Computed values

[DFT (PBEsol)] Si(001)-(2×1):H surface (termination intact outside the sites involved), band of the Ge-H stretch of GeH bonded to Cl and two Si (one mode per cell) at the reacting site before the step Cl* + H* → HCl(g) (with one atom from each of two neighbouring top atoms that aren't dimerised (GeH-Cl and GeH-H); each site atom also has an outer H), 2.4 nm² cell (remark: not checked against measurements): infrared intensity (per cell, field normal to the surface) = 0.3 km/mol